DFT results

Task: estimate the r2SCAN result for substitutional Al (on Ti) at the (011) twin interface in Strukturbericht C54 TiSi₂ (3.53 solutes/nm², a < b < c setting).
Answer: shortest Al-Si distance 2.68 Å, shortest Al-Ti distance 3.08 Å, Bader charge of the Al solute 1.74 e and expansion normal to the boundary, relative to the clean one 0.01 Å

Task: estimate the r2SCAN result for the Al-substituted (112)[1-10] STGB (Si site) of C11b MoSi₂ (with 1.22 solute atoms per square nanometre).
Answer: shortest Al-Si distance 2.59 Å, shortest Al-Mo distance 2.65 Å, Bader charge of the Al solute 1.90 e and expansion normal to the boundary, relative to the clean one 0.00 Å